First-principles data

According to r2SCAN+rVV10, C10H22Cl4Se2Sn (C2/c) has a Sn 5s orbital occupancy per atom of 1.1, a barycentre of the filled part of the Sn 5s band referenced to the valence band edge Ev of -7.48 eV, a Sn 5p orbital occupancy per atom of 1.9, a C 2p orbital occupancy per atom of 3.3, a H 1s orbital occupancy per atom of 0.7 and a barycentre of the filled part of the H 1s band referenced to the valence band edge Ev of -4.21 eV. At the r2SCAN+U level, Ba3YFe2O8 (P-3m1) shows a Ba 5p orbital occupancy per atom of 5.9, a band center ε_5p − EF of occupied Ba states of -11.41 eV, an Y 4d orbital occupancy per atom of 1.3, a band center ε_4d − EF of occupied Y states of -3.08 eV, a Fe 3d orbital occupancy per atom of 5.7 and a band center ε_3d − EF of occupied Fe states of -4.97 eV. According to r2SCAN, Mn4SiSb2 (I4/mcm) has a Sb 5p orbital occupancy per atom of 3.8 and a band center ε_5p − EF of occupied Sb states of -3.53 eV. At the r2SCAN level, CaAu2Si (Cmcm) shows an Au 5d orbital occupancy per atom of 9.7, a band center ε_5d − EF of occupied Au states of -5.27 eV, a Si 3p orbital occupancy per atom of 3.4 and a band center ε_3p − EF of occupied Si states of -3.78 eV. At the r2SCAN level, Ti3Ir2Ga3 (P-62m) shows a Ga 4p orbital occupancy per atom of 2.3 and a band center ε_4p − EF of occupied Ga states of -3.40 eV. At the r2SCAN level, HoFe2Ge2 (I4/mmm) shows a Ho 5d orbital occupancy per atom of 2.3, a band center ε_5d − EF of occupied Ho states of -2.87 eV, a Fe 3d orbital occupancy per atom of 6.7, a band center ε_3d − EF of occupied Fe states of -2.77 eV, a Ge 4s orbital occupancy per atom of 1.3 and a band center ε_4s − EF of occupied Ge states of -9.47 eV. At the r2SCAN+rVV10 level, Ba8As4OF2 (I4/mmm) shows a Ba 5p orbital occupancy per atom of 5.9, a barycentre of the filled part of the Ba 5p band referenced to the valence band edge Ev of -13.40 eV, an As 4s orbital occupancy per atom of 1.8, a barycentre of the filled part of the As 4s band referenced to the valence band edge Ev of -8.86 eV, an As 4p orbital occupancy per atom of 4.9 and a barycentre of the filled part of the As 4p band referenced to the valence band edge Ev of -0.86 eV. According to r2SCAN+U, Na3V(SO4)3 (P-1) has a V 3d orbital occupancy per atom of 3.1, a barycentre of the filled part of the V 3d band referenced to the valence band edge Ev of -2.39 eV, a S 3p orbital occupancy per atom of 1.2, a barycentre of the filled part of the S 3p band referenced to the valence band edge Ev of -7.55 eV, an O 2p orbital occupancy per atom of 4.9 and a barycentre of the filled part of the O 2p band referenced to the valence band edge Ev of -4.29 eV.